Ba2TiSnO6 (P4/mmm), +1.5% biaxial strain in the (001) plane by DFT-PBEsol -> strain normal to the (001) plane -0.941 %
rhombohedral In2PAs (#166) by PET-OMat-S (machine-learned potential) -> formation energy -0.01 eV per atom
hexagonal ZnHgS2 (#186), at 4.5 GPa by GLLB-SC -> hole mass (harmonic mean over directions) 0.348 m_e
rhombohedral HfSiC2 (#160), +1% uniaxial strain along [1-100] by DFT-PBE (remark: doubtful) -> hole mass (harmonic mean over directions) 1.100 m_e
8H-ZnS (P63mc), -1.5% biaxial strain in the (10-10) plane, other dimensions held by Stillinger-Weber (force field) -> energy relative to the unstrained cell 5.616 meV/atom, mean in-plane stress, positive in tension -3.384 GPa
tungsten ditelluride, two-dimensional crystal by MS2 -> density of states within about 0.4 eV of the Fermi level 0.202 states/eV per atom
cubic BiLiCs2Br6 (#225), -1% uniaxial strain along [111] by PBE+D3 (remark: doubtful) -> hole mass (harmonic mean over directions) 1.160 m_e
monoclinic NbZr2CN2 (#6) by LAK -> density of states within about 0.2 eV of the Fermi level 0.484 states/eV per atom
hexagonal Cd5CaO6 (#189) by MACE-MPA-0 (machine-learned potential) -> shear modulus (Hill average) 24.51 GPa, Young's modulus (Hill average) 67.80 GPa
CsCl-type NiBe, -0.8% biaxial strain in the (001) plane by PET-MAD-S 1.6 (machine-learned potential) -> lowest optical phonon at the zone centre (negative if imaginary) 499.3 cm⁻¹
monoclinic Sn3Si5 (#6), on the lattice of Ge3Si5 by DFT-PBE -> mean distance to the nearest neighbour 2.328 Å, mean distance from the Sn site to its 4 nearest neighbours 2.493 Å
rhombohedral AlGaSc2O6 (#146) by SevenNet-0+D3(BJ) (machine-learned potential) (remark: without LO-TO splitting) -> highest zone-center phonon 674 cm⁻¹
cubic AgLi3 (#225) by DFT-r2SCAN -> volume 16.8 Å³ per atom
rhombohedral Al2Zr5C3 (#166) by DFT-PBEsol (remark: without LO-TO splitting) -> highest zone-center phonon 601 cm⁻¹
triclinic InV2Se2O10 (#1) by PBE+U -> largest spin moment on one atom 1.880 μB
orthorhombic V2TiNbSi4 (#47), -2% biaxial strain in the (010) plane by DFT-PBEsol -> density of states within about 0.2 eV of the Fermi level 0.602 states/eV per atom, mean in-plane stress, positive in tension -7.732 GPa